Calculated properties

## InGaZnO$_{4}$ in the amorphous phase, O atom (bonded to 1 In, 2 Ga and 1 Zn; 2.98 Å from the defect) at an O vacancy holding one H (charge -1; as H on metal; the missing O was bonded to 2 Ga and 1 Zn; nearest metals Ga at 1.6 Å, Zn at 1.6 Å, Ga at 1.9 Å, Zn at 3.6 Å and Ga at 3.8 Å)
DFT-r2SCAN results
remark: not checked against measurements; a learned potential made the glass; metals trap two of the electrons, and in HSE06 such forms are almost never as stable as charge +1; includes a lasting rearrangement of the glass; without the cell's charged background, about 0.2 eV higher per unit of positive charge; with the core hole its sign may differ
initial-state O 1s binding-energy shift (relative to its element's mean in the defect-free film): 0.28 eV
initial-state O 1s binding-energy shift (relative to the same atom without the defect): -0.24 eV